Simulation summary

formula, symmetry, system, theory, result
MnS, R-3m, -, DFT (r2SCAN), length of lattice vector a 3.658 angstrom; c-axis lattice parameter 8.913 angstrom
GeSi2, P3m1, "P substituting for Si (next to 4 Si), 1 in 16", DFT (r2SCAN), length of lattice vector a 3.900 angstrom; c-axis lattice parameter 9.429 angstrom; average distance from the dopant site to its 4 nearest neighbors 2.354 angstrom; per-atom volume change ΔV/V_0 -0.888 %
ordered Ge0.75Si0.25, R3m, "antimony atom occupying a germanium lattice site (Sb_Ge) (next to 4 Ge), site fraction 1/21", DFT-PBEsol, length of lattice vector a 3.992 angstrom; c-axis lattice parameter 19.64 angstrom; average distance from the dopant site to its 4 nearest neighbors 2.633 angstrom; per-atom volume change ΔV/V_0 1.830 %
MnZrO3 (manganese zirconium oxide), R3c, "bismuth atom occupying a manganese lattice site (Bi_Mn), site fraction 1/8", DFT-PBE, length of lattice vector a 5.478 angstrom; c-axis lattice parameter 14.54 angstrom; average distance from the dopant site to its 6 nearest neighbors 2.395 angstrom; per-atom volume change ΔV/V_0 2.537 %